First-principles data

SrCuAl3 intermetallic (space group I4mm, no. 107)
functional: isotropic Eliashberg theory in r2SCAN
superconducting temperature by isotropic Eliashberg theory in r2SCAN: 0.0 K

molybdenum mononitride (MoN) (space group P-6m2, no. 187)
functional: isotropic Eliashberg theory in r2SCAN
superconducting temperature by isotropic Eliashberg theory in r2SCAN: 8.6 K
experiment: MoN (δ): superconducting temperature 12 K

lithium nickel silicide Li2NiSi (space group F-43m, no. 216)
functional: isotropic Eliashberg theory in r2SCAN
superconducting temperature by isotropic Eliashberg theory in r2SCAN: 0.2 K

yttrium zirconium niobium nitride YZr6NbN8 (space group Fm-3m, no. 225)
functional: isotropic Eliashberg theory in r2SCAN
superconducting temperature by isotropic Eliashberg theory in r2SCAN: 16.7 K

Ti4SiN3 (space group R-3m)
functional: isotropic Eliashberg theory in r2SCAN
superconducting temperature by isotropic Eliashberg theory in r2SCAN: 4.4 K

Sc2WOs3 (space group P63/mmc)
functional: isotropic Eliashberg theory in r2SCAN
superconducting temperature by isotropic Eliashberg theory in r2SCAN: 6.8 K

Hf7STe2 (space group R-3m, no. 166)
functional: isotropic Eliashberg theory in r2SCAN
superconducting temperature by isotropic Eliashberg theory in r2SCAN: 2.6 K

scandium hafnium carbide ScHf3C4 (space group Pm-3m, no. 221)
functional: isotropic Eliashberg theory in r2SCAN
superconducting temperature by isotropic Eliashberg theory in r2SCAN: 0.0 K

GeSiTc4 (space group P4/mmm, no. 123)
functional: isotropic Eliashberg theory in r2SCAN
superconducting temperature by isotropic Eliashberg theory in r2SCAN: 1.2 K

niobium molybdenum nitride NbMo3N (space group P4/nmm, no. 129)
functional: isotropic Eliashberg theory in r2SCAN
superconducting temperature by isotropic Eliashberg theory in r2SCAN: 0.1 K

GeNd2Se (space group P4/mmm, no. 123)
functional: isotropic Eliashberg theory in r2SCAN
superconducting temperature by isotropic Eliashberg theory in r2SCAN: 0.0 K

rock-salt TiC (space group Fm-3m)
functional: isotropic Eliashberg theory in r2SCAN
superconducting temperature by isotropic Eliashberg theory in r2SCAN: 0.0 K
experiment: superconducting temperature 1.1 K (half of normal resistance lost)

titanium carbide Ti8C5 (space group R-3m, no. 166)
functional: isotropic Eliashberg theory in r2SCAN
superconducting temperature by isotropic Eliashberg theory in r2SCAN: 0.0 K

NdB2C (space group R-3m)
functional: isotropic Eliashberg theory in r2SCAN
superconducting temperature by isotropic Eliashberg theory in r2SCAN: 6.2 K

Tm3Pt4 (space group R-3)
functional: isotropic Eliashberg theory in r2SCAN
superconducting temperature by isotropic Eliashberg theory in r2SCAN: 0.0 K

Sc3SeS2 (space group Fddd)
functional: isotropic Eliashberg theory in r2SCAN
superconducting temperature by isotropic Eliashberg theory in r2SCAN: 3.1 K